Calculated properties

With GGA-PBEsol, we obtain for the point defect $\mathrm{S_{N}}$ (site 3 of 3) in HfZrTiN$_{3}$ (#5) (site fraction 1/15) a substitution energy of 2.25 eV.
With GGA-PBE, we obtain for the (110) facet of diamond-cubic germanium (#227) (H-passivated thin film, t = 18.3 Å) an electron affinity of 4.00 eV.
Calculations on the (110) facet of vacancy-ordered double perovskite cesium hexachlorostannate (thickness t = 3.7 Å) with vdW-DF-cx yield an electron affinity of 3.77 eV.
With GGA-PBEsol, we obtain for Sr2Cu3O5 (Immm) a lattice constant a of 3.410 Å, a lattice constant b of 3.914 Å, a lattice constant c of 18.35 Å, a density of 6.045 g/cm³, a mean distance to the nearest neighbour of 2.071 Å and a mean distance from Sr to its 8 nearest neighbours of 2.621 Å.